Calculated properties

At the r2SCAN+rVV10 level, the reaction Sn-O + HBr → Sn-Br + H-O of one molecule with one Sn-O bond in glassy SnO2 (at one 2.06 Å bond picked as typical, with the attacked Sn bonded to 5 O, and the leaving O to 3 Sn at angles of 119° and 131° to the bond) (remark: this method missed its lab check on reaction energies; a learned potential made the glass; other bonds change too; the search is unsure in glasses with a metal; the molecule falls apart with no barrier) shows a ΔE_r with respect to the isolated gas molecule and the empty glass host (exothermic if < 0) of 2.85 eV.
At the harmonic transition-state theory on RPBE//rev-vdW-DF2 level, the reaction CHCCHCHCHO* + O* → CHCCHCHCO* + OH* on Pt(111) shows a log10 of the forward rate constant in s⁻¹ at 200 °C, per site at unit coverages of 2.8, a log10 of the forward rate constant in s⁻¹ at 300 °C, per site at unit coverages of 4.7, a log10 of the forward rate constant in s⁻¹ at 400 °C, per site at unit coverages of 6.1 and a common logarithm of the rate constant of the back reaction in s⁻¹ per site, at 300 °C and unit coverages of -3.6.
According to LAK on r2SCAN geometries, a Ga atom (bonded to 4 O; 3.99 Å from the defect) at interstitial H (charge -1; as a hydroxyl; nearest metals Zn at 2.3 Å, Ga at 2.4 Å, Ga at 2.5 Å, Zn at 2.6 Å and Ga at 3.3 Å) in amorphous GaZnO_x (Ga/Zn = 2/1) (remark: such values missed their lab check; a learned potential made the glass; it may ionize in a larger cell; metals trap two of the electrons) has a ⁷¹Ga quadrupole coupling C_Q (eQV_zz/h) of -11.0 MHz.
According to r2SCAN ΔSCF on r2SCAN+rVV10 geometries, an N atom (bonded to 2 C and Zr) of intact adsorbed ZrCp(NMe2)3 on bare NiSi(010), in the setting Pnma, whose b is the shortest axis (coverage 0.44 per nm²) (remark: its lab check passed, but had no case like this; the thin slab distorts; the surface is metastable, as it has a lower form; partly dissociated, with a bond stretched by over 18%) has a N 1s binding energy (referenced to the Fermi level, calibrated to one measured line) of 398.02 eV.
According to ωB97M-V//ωB97X-D3(BJ), an intermediate species in the vapor-phase ligand exchange of MoI4 with BCl3 producing MoClI3 and BCl2I (triplet, with both the old and the new bonds) (remark: not checked against measurements) has an enthalpy change from the free reactants at 298 K of 19.0 kJ/mol.
According to r2SCAN+rVV10, the band of the rock of GeH2 bonded to two Ge (mixed with the wag of H bonded to Ge and Si; one mode per cell) at the reacting site after the step Ge2H6(g) → Ge2H5* + H* (at the two atoms of one dimer (bare Ge and bare Ge)) on clean Si(001)-(2×1) surface (2.4 nm² cell) (remark: the product may have lower forms) has a harm. freq. of 333 cm^-1 and a harmonic wavenumber after deuteration (H → D) of 247 cm^-1.
According to r2SCAN+rVV10, one N2 molecule in glassy TiSi2O6 (at one cell's lowest site, centred 3.07 Å from the nearest atom of the undisturbed glass, closest contact N to O 2.94 Å, at rest) (remark: a learned potential made the glass) has a net AIM charge on the molecule of -0.01 e, an intramolecular bond length of 1.112 Å, a maximum host-atom displacement of 0.10 Å and an energy cost of deforming the glass of 0.01 eV.
At the r²SCAN level, Si_Sb at the Al core of the 30° Shockley partial dislocation in AlSb [F-43m] (Burgers vector 1/6⟨112⟩, line along ⟨110⟩, glide plane (111), core structure: glide set, with its core atoms paired along the line, one defect per 17.5 Å of line) (remark: not checked against measurements; includes the potential of a charged line, which depends on the cell) shows a Fermi level above the bulk VBM at which the defect at the core changes between charge states +1 and -1 of 0.40 eV.
At the r2SCAN+rVV10//rev-vdW-DF2 level, the HCl* → Cl* + H* step on Si-terminated CoSi2(111) carrying a preadsorbed chlorine density of 9.9 per nm² (1.12 nm² cell) (remark: the same calculation in rev-vdW-DF2 missed its lab check on clean surfaces' barriers; the surface itself rearranges; the layer rearranges into a lower form than its reference; the layer has a lower arrangement that the search missed; counts from the reactant's rearranged layer; may include a further rebuilding of the surface) shows an E_a from the adsorbed reactant of 1.18 eV.
At the r2SCAN on r2SCAN+rVV10 geometries level, a surface O atom (bonded to H and Hf, and to Ta of the adsorbate; donating an H bond to O; 1.5 Å below the adsorbate-free surface's top heavy atom) beside intact adsorbed TaF5 on amorphous HfO2 with a surface OH density of 6.7 nm⁻² (coverage 0.84 per nm²) (remark: one small patch, and a learned potential made the glass) shows a ground-state Bader charge of O of -1.32 e and a final-state partial charge on O from Bader analysis, including the charge of the core hole of -0.81 e.
At the r²SCAN level, a Zn atom (with a share of the trapped electrons; neighbours O at 1.97, 2.08 and 2.12 Å; nearest metal In at 2.59 Å; 4.32 Å from the defect) at interstitial H (charge -1; as a hydroxyl; nearest metals Zn at 2.4 Å, Zn at 2.4 Å, Ga at 2.6 Å, In at 2.7 Å and Ga at 3.0 Å) in amorphous In-Ga-Zn-O (In:Ga:Zn = 1:3:6) (remark: such values missed their lab check; a learned potential made the glass; metals trap two of the electrons, and in HSE06 such forms are almost never as stable as charge +1; includes a lasting rearrangement of the glass) shows a ⁶⁷Zn NQCC (C_Q) of 24.8 MHz and an EFG asymmetry parameter η of 0.54.
At the transition-state theory on HSE06-D3(BJ)//r2SCAN+rVV10 level, the reaction ZrCl4 → ZrCl3* + Cl* (dissociative adsorption) on bare amorphous InGaZnO4 (1.16 nm² cell) (remark: r2SCAN+rVV10 missed its lab check on barriers; one patch of a glass that a learned potential made) shows a log10(k/s⁻¹) from the adsorbed state at 100 °C of 5.9, a log10(k/s⁻¹) from the adsorbed state at 200 °C of 7.2, a log10(k/s⁻¹) from the adsorbed state at 300 °C of 8.1 and a log10(k/s⁻¹) from the adsorbed state at 400 °C of 8.7.
According to TASK, N_O point defect close to the interface of amorphous SiO2 on amorphous InGaZnO4 (3.0 Å into the amorphous InGaZnO4 from interface 1, at a site bonded to 1 Ga + 1 In + 2 Zn) (remark: one site in one model; a metastable level in HSE06; the glass itself may hold the carrier; includes a wider rearrangement of the stack; not converged with the cell's size; its depth differs with its charge; the same calculation in HSE06 missed its lab check) has a thermodynamic transition level ε(+2/+1) relative to the valence band maximum of amorphous InGaZnO4 of 0.44 eV.
At the PBEsol on HSE06 geometries level, Ca on Zr's site next to Ti on Zr's site in monoclinic ZrO2 [P21/c] (charge -1, spin 1/2, about C1 symmetry, nucleus: Zr with 7 O at 2.05 to 2.22 Å, 2.2 Å from the atom with the most spin) (remark: this charge is never the stable one; the isotropic part lacks core polarization) shows a b(⁹¹Zr) (axial hf coupling, A∥ = a + 2b) of 0.26 MHz.
At the r²SCAN level, V_Si near the interface of SiO2 on a strain-relaxed Si0.75Ge0.25(001) substrate (3.8 Å into the Si0.75Ge0.25 from interface 1, at a site bonded to 1 Ge + 3 Si) (remark: one site in one model; one charge is only metastable; includes a wider rearrangement of the stack; the carrier is trapped on other atoms nearby; its rebonding leaves an atom further out short of a bond; the defect moves or rebonds away from this site; the same calculation in HSE06 missed its lab check) shows a 0/-2 trap level above the Si0.75Ge0.25 valence band edge of 0.86 eV.
According to r²SCAN, Mg on Si's site at the C core of the Lomer edge dislocation in SiC [F-43m] (Burgers vector 1/2⟨110⟩, line along ⟨110⟩, glide plane (001), core structure: 5/7 ring, one defect per 12.3 Å of line) (remark: the crystal between the cell's cores is strongly sheared) has a shortest interatomic distance from Mg in the bulk crystal (charge state -1) of 2.06 Å, a Löwdin charge of Mg in the bulk, charge state -1 of 1.55 e and a local magnetic moment of Mg in the bulk host, charge state -1 (Hirshfeld partitioning) of 0.06 μB.